First-principles data

chalcopyrite-type CuPN2 | SCAN+rVV10 | calculated widest DOS gap near the Fermi level EF: 2.099 eV | calculated energy of the lowest unoccupied state relative to the highest occupied state: 2.099 eV
V8Au [I4/mmm] | DFT-PBEsol | N(E) within ~0.2 eV of EF: 0.988 states/eV per atom | G_Hill: 70.09 GPa | Hill-averaged Young's modulus: 188.5 GPa | elastic stiffness c11: 298.6 GPa | elastic stiffness c12: 158.9 GPa | elastic stiffness c13: 151.6 GPa
Sc2V2O7 [C2/m], (010) surface plane, thickness t = 4.4 Å | DFT-PBEsol | total magnetic moment per atom: 0.18 μB per atom
TaZn7 [Fm-3m], neutral O at an interstitial site (O_i), calculated in a cell of 32 atoms | HSE03 | N(E) within ~0.4 eV of EF: 0.288 states/eV per atom
Au4Cu3 [I4/mmm], (100) surface plane, thickness t = 7.3 Å | r²SCAN+SOC | N(E) within ~0.2 eV of EF: 0.301 states/eV per atom
FePd3 [R-3m], (11-20) surface plane, thickness t = 6.8 Å | r²SCAN+rVV10 | N(E) within ~0.2 eV of EF: 0.796 states/eV per atom | near-EF spin polarization: -43.30 % | max. atomic spin moment ms: 3.457 μ_B
dittmarite-type KH2NiPO5, (100) surface plane, thickness t = 8.3 Å | DFT-PBEsol | EA: 4.15 eV
Y2RhSn [P21/m] | DFT-r2SCAN | lattice parameter a: 6.249 Å | unit-cell edge length b: 3.903 Å | lattice constant c: 8.697 Å | ρ: 6.659 g/cm³ | average distance from each atom to its closest neighbor: 2.797 Å | angle β between the conventional lattice vectors a and c: 110.1 °
VOF [P4_12_12], (001) surface plane, thickness t = 7.6 Å | r²SCAN+D3(BJ)-ATM | max. atomic spin moment ms: 1.741 μ_B
Hf5C3Si2 [C2/m], neutral C vacancy (V_C) (site 2 of 2), relative to the pure elements, supercell of 30 atoms | DFT-r2SCAN | ΔEf: 3.50 eV
SrIr4Zn8 [C2/m], neutral Ir vacancy (V_Ir), calculated in a cell of 26 atoms | DFT-PBEsol | N(E) within ~0.4 eV of EF: 0.416 states/eV per atom
Fe4B3 [C2/c] | DFT-PBEsol | shortest interatomic distance: 1.816 Å
Ba2RhPdGa [P4/nmm], (101) surface plane, thickness t = 8.5 Å | PET-MAD-S 1.6 (machine-learned potential) | surface formation energy: 0.71 J/m2
LaIrAuAl5 [Imm2] | DFT-r2SCAN | lattice parameter a: 4.134 Å | unit-cell edge length b: 7.330 Å | lattice constant c: 9.961 Å | ρ: 7.295 g/cm³ | average distance from each atom to its closest neighbor: 2.567 Å | shortest interatomic distance: 2.369 Å
KAlS2 [C2/c], neutral S vacancy (V_S), calculated in a cell of 32 atoms | DD-PBE0 | calculated widest DOS gap near the Fermi level EF: 4.173 eV | calculated energy of the lowest unoccupied state relative to the highest occupied state: 4.173 eV
Ag6AsPO6 [R3] | MACE-MPA-0 (machine-learned potential) | G_Hill: 16.53 GPa | Hill-averaged Young's modulus: 45.85 GPa | Γ-point frequency of the computational cell's topmost phonon branch: 783.5 1/cm | mixing energy relative to Ag3AsO3 and Ag3PO3 in the R3c structure: 1.539 meV per atom | Poisson's ratio (Voigt–Reuss–Hill average): 0.387 | longitudinal acoustic velocity (polycrystalline average): 3.577 km s⁻¹